Al5InAsSb5 in No. 156, germanium replacing aluminum (site 1 of 5), 1 out of 20 / AM05 (remark: doubtful: the moment doesn't fit the electron count, so bands are partly filled on this k-mesh) / net spin moment of the cell 0.517 μB / largest spin moment on one atom 0.096 μB
NiScNO in No. 47, neutral vacancy on the nitrogen sublattice, 32-site supercell / hybrid DFT (HSE06) / net spin moment of the cell 0.335 μB / largest spin moment on one atom 1.630 μB
AlIn3P2As2 in No. 5, neutral phosphorus-on-indium antisite defect (site 2 of 2), 32-site supercell / HSE03 (remark: doubtful) / net spin moment of the cell 0.000 μB
MnGeCl4 in C2/m, neutral Mn vacancy, 36-atom cell / DFT (r2SCAN) / net spin moment of the cell 23 μB / largest spin moment on one atom 4.525 μB
ReVMo2Te8 in No. 44, neutral vacancy on the tellurium sublattice (site 2 of 4), 24-site supercell / r2SCAN+rVV10 (remark: doubtful: the moment doesn't fit the electron count, so bands are partly filled on this k-mesh) / net spin moment of the cell 1.374 μB / largest spin moment on one atom 1.007 μB
Ga3BN3P in No. 156, neutral vacancy on the gallium sublattice (site 3 of 3), 32-site supercell / SCAN (remark: doubtful: the moment doesn't fit the electron count, so bands are partly filled on this k-mesh) / net spin moment of the cell 2 μB / largest spin moment on one atom 0.463 μB
Mg3BN3 in No. 123, phosphorus replacing boron, 1 out of 8 / DFT (LDA) (remark: doubtful) / net spin moment of the cell 0.000 μB
GaIn3TeSe3 in No. 31, neutral gallium-on-selenium antisite defect (site 3 of 3), 32-site supercell / r2SCAN+D3(BJ)-ATM (remark: doubtful: the moment doesn't fit the electron count, so bands are partly filled on this k-mesh) / net spin moment of the cell 0.778 μB / largest spin moment on one atom 0.159 μB
Ca7CuPt2O12 in C2, Ir substituting for Pt, 1 in 4 / Hartree-Fock / net spin moment of the cell 3 μB / largest spin moment on one atom 0.928 μB
Pt6CoMn in No. 123, neutral vacancy on the cobalt sublattice, 32-site supercell / r2SCAN+rVV10 (remark: not the ground state; doubtful) / net spin moment of the cell 28.76 μB
TaLaBa2O6 in No. 148, cerium replacing lanthanum, 1 out of 4 / DFT (r2SCAN) / net spin moment of the cell 1 μB / largest spin moment on one atom 0.970 μB
TiHfSi2O8 in No. 71, neutral vacancy on the oxygen sublattice (next to 1 Hf, 1 Si and 1 Ti), 48-site supercell / MGGAC (remark: doubtful) / net spin moment of the cell 0.203 μB / largest spin moment on one atom 0.586 μB
RbGeFBr2 in No. 11, neutral vacancy on the bromine sublattice, 40-site supercell / HLE16 / net spin moment of the cell 0.998 μB / largest spin moment on one atom 0.414 μB
InVO4 in Cmcm, Pd substituting for V, 1 in 6 / r2SCAN+D3(BJ)-ATM / net spin moment of the cell 1 μB / largest spin moment on one atom 0.358 μB
TiBiSe2 in P-6m2, neutral Ti-on-Bi antisite, 36-atom cell / DFT (r2SCAN) (remark: doubtful) / net spin moment of the cell 8.98 μB
BaSrGa4O8 in Imm2, Zn substituting for Ga, 1 in 8 / DFT (PBEsol) / net spin moment of the cell 1 μB / largest spin moment on one atom 0.251 μB
MnKCl3 in No. 2, neutral vacancy on the chlorine sublattice (site 1 of 3), 30-site supercell / DFT (PBEsol) / net spin moment of the cell 0.952 μB / largest spin moment on one atom 4.138 μB
HgCdMg2Te4 in No. 38, bismuth replacing tellurium (next to 1 Cd, 1 Hg and 2 Mg), 1 out of 16 / DFT (r2SCAN) (remark: doubtful) / net spin moment of the cell 0.273 μB / largest spin moment on one atom 0.059 μB
scheelite-type CaMoO4 in I41/a, As substituting for O, 1 in 16 / DFT (PBEsol) / net spin moment of the cell 1 μB / largest spin moment on one atom 0.289 μB
Zr2La2O7 pyrochlore, calcium replacing zirconium, 1 out of 8 / r2SCAN+D3(BJ)-ATM / net spin moment of the cell 2 μB / largest spin moment on one atom 0.243 μB
Ba4Ta2O9 in P63/m, Sn substituting for Ta, 1 in 4 / TASK / net spin moment of the cell 1.007 μB / largest spin moment on one atom 0.181 μB
RuCs2Cl6 in No. 225, strontium replacing cesium, 1 out of 8 / DFT (PBEsol) / net spin moment of the cell 7 μB / largest spin moment on one atom 1.204 μB
SnAu2Cs2S4 in No. 15, gallium replacing tin, 1 out of 4 / DFT (LDA) / net spin moment of the cell 1 μB
InAsO4 in No. 63, neutral vacancy on the arsenic sublattice, 36-site supercell / r2SCAN+D3(BJ) / net spin moment of the cell 1 μB / largest spin moment on one atom 0.309 μB
HfMnF6 in No. 225, tantalum replacing hafnium, 1 out of 4 / DFT (r2SCAN) / net spin moment of the cell 21 μB / largest spin moment on one atom 4.446 μB
Fr3OI in No. 194, nitrogen replacing oxygen, 1 out of 6 / BEEF-vdW / net spin moment of the cell 0.996 μB / largest spin moment on one atom 0.602 μB
monoclinic Ag2CO3, platinum replacing silver, 1 out of 12 / DFT (r2SCAN) / net spin moment of the cell 1 μB / largest spin moment on one atom 0.392 μB
YLaO2Te in No. 107, antimony replacing tellurium, 1 out of 5 / r2SCAN+D3(BJ)-ATM / net spin moment of the cell 1 μB / largest spin moment on one atom 0.325 μB
In2BaS2Se2 in No. 66, arsenic replacing sulfur, 1 out of 8 / DFT (LDA) / net spin moment of the cell 1.001 μB / largest spin moment on one atom 0.316 μB
chalcopyrite ZnGeAs2, tantalum replacing germanium, 1 out of 8 / TASK / net spin moment of the cell 0.998 μB / largest spin moment on one atom 0.705 μB
ZnCa3O4 in No. 31, nitrogen replacing oxygen (site 3 of 3), 1 out of 16 / DFT (PBEsol) / net spin moment of the cell 1 μB / largest spin moment on one atom 0.613 μB
MnF2 in No. 60, neutral vacancy on the manganese sublattice, 24-site supercell / DFT (r2SCAN) / net spin moment of the cell 3 μB / largest spin moment on one atom 4.378 μB